r2SCAN run on a-InGaZnO4 obtained at a quenching rate of 3 K ps⁻¹, Zn atom (bonded to 4 O; 3.36 Å from the defect) at an O vacancy holding one H (charge +1; as H on metal; the missing O was bonded to 2 In and 1 Zn; nearest metals Zn at 1.8 Å, In at 2.1 Å, In at 2.1 Å, Ga at 3.3 Å and Zn at 3.5 Å) (remark: such values missed their lab check; a learned potential made the glass) finished: quadrupole coupling C_Q of ⁶⁷Zn = -26.0 MHz, field-gradient asymmetry η = 0.49